DFT results

At the PBEsol ΔSCF on r²SCAN+rVV10 geometries level, a surface Hf atom (bonded to 6 O, and to F of the adsorbate; 1.9 Å below the adsorbate-free surface's top heavy atom) beside intact adsorbed hexafluoroacetylacetone (enol) on hydroxylated (-111) face of monoclinic-phase HfO2 bearing 2.3 terminal and 2.3 bridging OH groups per square nanometer (adsorption density 0.76 nm⁻²) (remark: its lab check passed, but had no case like this; its calibration, in a metal, may not carry over; at best metastable, as a reacted form is lower; a bond of the surface opens; less sure for a transition metal in a compound) shows a Hf 4f7/2 binding energy (referenced to the vacuum level of the adsorbate-free surface, calibrated to one measured line) of 21.19 eV.